Simulation summary

## initially bare bixbyite In2O3(111) surface at hydrogen coverage of 6.8 atoms nm⁻², reaction 1/2 H2(g) → H(surface), 1.78 nm² cell
r2SCAN+rVV10 results
remark: not checked against measurements; a rebuilt layer, which a real surface needn't reach; electrons probably enter the slab's conduction band, so it's sensitive to the cell and method
mean energy change of the reaction on going from zero to this coverage: -0.34 eV
mean reaction energy between 4.5 nm⁻² and this coverage: -0.24 eV

## single Sn adatom on monolayer MoSe2, unreacted with the surface
GGA-PBEsol results
remark: the same calculation in r2SCAN+rVV10 missed its lab check; the program warned about an electronic state
binding energy relative to the free atom (positive = bound): 1.13 eV

## F/a-HfO2 at 6.7 F atoms nm⁻², N atom (bonded to 3 H, and to Hf of the surface; donating an H bond to F) of intact adsorbed NH3, coverage 0.84 per nm²
r2SCAN on r2SCAN+rVV10 geometries results
remark: one small patch, and a learned potential made the glass; the surface is metastable, as it has a lower form; a bond of the surface opens
Bader charge on N in the ground state: -1.28 e
Bader charge on core-ionised N, counting the hole's positive charge: -1.28 e
screening electrons gained by the adsorbate with the core hole (Bader count, which overstates charge transfer): 0.15

## aqueous conversion of [Ti(C6H6O7)(OH)(H2O)2] (distorted octahedral, doublet, ligand bound by 1 alcohol OH and 2 carboxyl O, protonated at carboxyl O and coordinated alcohol O) to [Ti(C6H5O7)(H2O)3] (octahedral, doublet, ligand bound by 1 alcohol O and 2 carboxyl O, protonated at carboxyl O), balanced by liquid water; ligand, in any protonation state: citrate
LC-ωPBE-D3(BJ)/SMD//B3LYP-D4 with no outer waters results
remark: not checked against measurements
ΔG° at 25 °C: -4.2 kJ mol⁻¹

## cubic Y2O3, fluorine substituting for oxygen neighboring germanium substituting for yttrium (F_O–Ge_Y), charge -2, on the Y site with 6 O at 2.25 to 2.33 Å, atom: Y with 5 O at 2.19 to 2.38 Å and 1 F at 2.20 Å, 2.2 Å from the defect
PBEsol ΔSCF on r2SCAN geometries results
remark: such values missed their lab check, which had only other elements; less sure, as charge may have moved towards the hole
Y 3d XPS chemical shift vs. the equivalent site in the defect-free crystal: -0.55 eV
Y 3d core-level binding energy shift relative to the average over Y sites in the perfect crystal: -0.48 eV

## bilayer of BiTeBr (Te-Bi-Br from the bottom) in AbC AbC stacking, sites lettered from the bottom, anions in capitals
HSE06 on r2SCAN+rVV10 geometries results
remark: not checked against measurements
calculated VBM–CBM gap: 1.4 eV

## N diffusion along the Σ17 (530)[001] symmetric tilt grain boundary in bcc Mo
r²SCAN results
remark: this method missed its lab check
Q ∥ [001] (incl. any defect formation): 1.31 eV
Q ∥ [3-50] (incl. any defect formation): 1.31 eV
change in diffusion activation energy from bulk to boundary (direction of lowest activation energy): 0.52 eV
activation energy in the easiest direction minus the bulk value, plus the segregation energy: -1.43 eV

## O2* splitting into 2 O* on Ru(0001) precovered with 1.3 hfac per nm², 1.59 nm² cell, hfac: hexafluoroacetylacetonate
optB88-vdW//rev-vdW-DF2 results
remark: not checked against measurements; an adsorbed state may be short-lived; it may split as it lands
reaction energy for separately adsorbed reactants and products: -4.02 eV